Simulation summary

Ac6PuO12 (R-3) | HSE06 | computed band gap: 2.68 eV
CePtCl$_6$ (No. 12) | r2SCAN+rVV10 | computed band gap: 0.79 eV